Simulation summary

the magnesium lead sulfide MgPb4S5 (space group R-3m, no. 166) was studied in PET-MAD-S 1.6 (machine-learned potential), where its C44 equals 41.20 GPa, its Voigt-Reuss-Hill Poisson ratio ν_VRH equals 0.299, its v_L (polycrystal) equals 3.768 km s⁻¹, its transverse elastic wave velocity in the polycrystal equals 2.016 km s⁻¹ and its Debye temperature derived from elastic moduli equals 229.6 K.
Within r2SCAN meta-GGA, Ge7Si6C (space group R3m, no. 160) (at 8 GPa) is found to have an electronic DOS in a window of about ±0.4 eV centered on the Fermi energy of 0.066 states/eV per atom.
the Nb-Al-Mo compound Nb3Al2Mo4 (space group P-3m1, no. 164) was studied in MACE-MPA-0 (machine-learned potential), where its bulk modulus B equals 195 GPa.
the vanadium fluoride VF5 (space group P4/n, no. 85) was studied in r2SCAN+D3(BJ), where its length of lattice vector a equals 6.000 Å, its c equals 4.295 Å, its mass per unit volume equals 3.135 g/cm³ and its avg. NN distance r_NN equals 1.732 Å.
Within HSE06 hybrid DFT, SnGe3Si6 (space group Imm2, no. 44) (+2.25% shear strain between [001] and [010]) is found to have a computed direct band gap of 0.693 eV, an energy difference ΔE with respect to the unstrained lattice of 2.414 meV per atom and a shear component of the stress tensor of 1.569 GPa.
BaLaS2H (space group P4/nmm, no. 129) (on the lattice of BaLaS2F) was studied in WC (remark: doubtful: the gap is so narrow that the bands may be crossed or inverted), where its computed E_gap equals 0.10 eV.
Within WC, the calcium silver telluride CaAgTe2 (space group P4/mmm, no. 123) is found to have a power reflection coefficient at 589 nm of 21.06 %, a refractive index n (λ = 589 nm) of 2.365, a k (589 nm) of 0.812, a refractive index n (λ = 193 nm) of 1.404 and a k (193 nm) of 1.833.
Within PET-OMat-S (machine-learned potential), the barium strontium titanium oxide BaSrTi2O6 (space group P4/mmm, no. 123) (+1.6% biaxial strain in the (001) plane) is found to have a volume per atom of 13.0 Å³/atom.
Within r2SCAN meta-GGA, the beryllium cadmium sulfide BeCd6S7 (space group R3, no. 146) is found to have a formation enthalpy of -0.84 eV per atom.
Within PET-MAD-S 1.6 (machine-learned potential), InAl4BAs6 (space group Cm, no. 8) is found to have a Debye temperature derived from elastic moduli of 369.3 K.
the manganese palladium antimonide MnPd5Sb (space group P4/mmm, no. 123) was studied in DFT-LDA, where its orbital magnetic moment of the most magnetic element equals 0.026 μB, its Voigt-Reuss-Hill Poisson ratio ν_VRH equals 0.337, its v_L (polycrystal) equals 4.997 km s⁻¹, its transverse elastic wave velocity in the polycrystal equals 2.479 km s⁻¹ and its Debye temperature derived from elastic moduli equals 330.7 K.
Within r2SCAN+D3(BJ), CSe2 (space group P4_2/mnm, no. 136) (at 3 GPa) (remark: without LO-TO splitting) is found to have a highest Γ-point phonon frequency of 1304 cm^-1.
Within rev-vdW-DF2, S (space group P2_1/c, no. 14) (-3.6% uniaxial strain along [001]) is found to have an electron effective mass m* of 0.76 m₀.
HBr phase III (+1.2% biaxial strain in the (001) plane) was studied in HSE06@PBE, where its computed E_gap equals 5.91 eV.
Within r2SCAN meta-GGA, Ni2SSe (space group P-4m2, no. 115) is found to have a volume per atom of 17.0 Å³/atom.
the Pd-Au-Ag compound PdAu4Ag3 (space group I4/mmm, no. 139) (+2.4% biaxial strain in the (001) plane) was studied in r2SCAN meta-GGA, where its relative change in the (001) interplanar spacing equals -3.805 %.
the silver copper aluminum telluride AgCuAl2Te4 (space group I-4, no. 82) was studied in r2SCAN meta-GGA, where its formation enthalpy equals -0.43 eV per atom.
Within rVV10, C12H10N2Te2 (space group P1, no. 1) (at 4.5 GPa) (remark: doubtful: the cell isn't fully relaxed) is found to have a frequency of the lowest Γ-point optical mode (negative values denote imaginary frequencies) of 57.64 cm^-1.
Within HSE06 hybrid DFT, YRh2B2C (space group I4/mmm, no. 139) (at 20 GPa) (remark: without LO-TO splitting) is found to have a highest Γ-point phonon frequency of 1419 cm^-1.
Within MACE-MPA-0 (machine-learned potential), MgMnCoPt (space group P-42m) (+2% biaxial strain in the (100) plane) is found to have an energy difference ΔE with respect to the unstrained lattice of 2.729 meV per atom and an average of the two in-plane principal stresses (tension taken as positive) of 1.733 GPa.
Ba2MnB2O6 (space group C2/m, no. 12) (spins ferromagnetic) was studied in SCAN, where its electron effective mass m* equals 1.46 m₀.
the Co-Cu-In compound CoCu4In (space group F-43m, no. 216) (+1.6% biaxial strain in the (001) plane) was studied in r2SCAN meta-GGA (remark: doubtful: the cells may be in different spin or electronic states, so their differences needn't come from the stated change), where its volume per atom equals 13.4 Å³/atom.
La2PdPtAl2N2 (space group P2_1/m, no. 11) was studied in PET-OMat-S (machine-learned potential), where its Voigt–Reuss–Hill shear modulus equals 49.87 GPa, its VRH-averaged elastic modulus E equals 131.2 GPa, its Voigt-Reuss-Hill Poisson ratio ν_VRH equals 0.315, its v_L (polycrystal) equals 4.885 km s⁻¹, its transverse elastic wave velocity in the polycrystal equals 2.537 km s⁻¹ and its Debye temperature derived from elastic moduli equals 324.3 K.
Within PET-OMat-S (machine-learned potential), YRhH6 (space group R-3m) is found to have a formation enthalpy of -0.40 eV per atom.
Within r2SCAN+D3(BJ), In2SSe2 (space group R3m, no. 160) is found to have a reciprocal of the direction-averaged inverse hole effective mass of 0.709 m₀.
Within r2SCAN meta-GGA, the Cs-Cd-Zn-Pb compound Cs4CdZnPb2 (space group C2/m, no. 12) is found to have a formation enthalpy of -0.26 eV per atom.
the V-Zr-In-Al compound VZrInAl (space group P4mm, no. 99) was studied in r2SCAN meta-GGA, where its volume per atom equals 18.0 Å³/atom.
Cu2SiSe3 (space group Cc, no. 9) (-2.4% biaxial strain in the (010) plane) was studied in HSE06 hybrid DFT, where its computed direct band gap equals 1.599 eV and its reciprocal of the direction-averaged inverse hole effective mass equals 0.356 m₀.
Ag6AsPS6 (space group R3) (at 0.5 GPa) was studied in vdW-DF2, where its volume per atom equals 24.4 Å³/atom.
Within SevenNet-0 (machine-learned potential), the Ir-Ru compound Ir5Ru7 (space group P3m1, no. 156) is found to have a Voigt–Reuss–Hill shear modulus of 52.88 GPa, a VRH-averaged elastic modulus E of 150.0 GPa, a C11 of 370.3 GPa, a C12 of 282.5 GPa, a C13 of 260.4 GPa and a C33 of 413.1 GPa.
Within DFT (PBEsol), K3SbO4 (space group P-43n, no. 218) is found to have a volume per atom of 20.4 Å³/atom.
NpSn3 (space group P4/mmm) (+1.5% biaxial strain in the (100) plane) was studied in PBEsol+SOC, where its net magnetization equals 0.00 μB/atom.